DFT results

When a neutral native nitrogen interstitial in Nb2TaN3 in No. 187 (24-atom cell) is calculated with GGA-PBEsol (remark: doubtful), the density of states within about 0.4 eV of the Fermi level is 0.208 states/eV per atom.
We ran GGA-PBEsol on a neutral vacancy on the aluminum sublattice (site 4 of 5) in ordered W0.5Mo0.5Al5 in No. 149 (36-atom cell) and found that its density of states within about 0.4 eV of the Fermi level is 0.288 states/eV per atom.
When NiRuMo6 in No. 200 is calculated with LDA, the density of states within about 0.4 eV of the Fermi level is 1.109 states/eV per atom.
When Y4Pt4SnGe3 in P-43m is calculated with r²SCAN, the density of states within about 0.4 eV of the Fermi level is 0.872 states/eV per atom.
When a neutral vacancy on the cadmium sublattice in Cd3Sc in No. 194 (24-atom cell) is calculated with r²SCAN, the density of states within about 0.4 eV of the Fermi level is 0.599 states/eV per atom.
We ran vdW-DF-C09 on Si substituting for B in calcite-type FeBO3 in R-3c (12.5% Si) (remark: not the ground state) and found that its density of states within about 0.4 eV of the Fermi level is 0.541 states/eV per atom, its spin polarisation near the Fermi level is -53.82 %, its net spin moment of the cell is 37.32 μB and its largest spin moment on one atom is 3.990 μB.
We ran PBE+D3(BJ) on As substituting for Te (site 3 of 3) in Ti4S2Se3Te3 in P3m1 (1 in 9) and found that its density of states within about 0.4 eV of the Fermi level is 0.677 states/eV per atom.
When neutral interstitial hydrogen in beta-Co (27-atom cell) is calculated with GGA-PBE, the density of states within about 0.4 eV of the Fermi level is 1.096 states/eV per atom, the spin polarisation near the Fermi level is -56.74 %, the net spin moment of the cell is 42.26 μB and the largest spin moment on one atom is 1.621 μB.
We ran LDA on Pb substituting for Sn in Ti2CSn MAX phase in P63/mmc (1 in 8) and found that its density of states within about 0.4 eV of the Fermi level is 0.493 states/eV per atom.
We ran r²SCAN on Si5C in Imm2 and found that its density of states within about 0.4 eV of the Fermi level is 0.057 states/eV per atom.
We ran r²SCAN on Li2CSe3 in P63/mcm and found that its density of states within about 0.4 eV of the Fermi level is 0.120 states/eV per atom.
We ran vdW-DF-cx on Co23B6 in No. 225 and found that its density of states within about 0.4 eV of the Fermi level is 1.148 states/eV per atom, its spin polarisation near the Fermi level is -53.76 % and its largest spin moment on one atom is 1.862 μB.
We ran GGA-PBE on titanium on the zirconium site (site 2 of 2) in MoZr3N4 in No. 187 (1 in 12) and found that its density of states within about 0.4 eV of the Fermi level is 0.542 states/eV per atom.
When NiCo2Ir in No. 156 is calculated with SCAN, the density of states within about 0.4 eV of the Fermi level is 0.891 states/eV per atom, the spin polarisation near the Fermi level is -46.26 % and the largest spin moment on one atom is 2.060 μB.
When neutral antisite selenium on the sulfur sublattice (next to 3 Nb) in NbWS2Se2 in No. 156 (24-atom cell) is calculated with GFN1-xTB (tight binding), the density of states within about 0.4 eV of the Fermi level is 0.517 states/eV per atom.
When BiHfSrSb5 in No. 123 is calculated with LDA, the density of states within about 0.4 eV of the Fermi level is 0.596 states/eV per atom.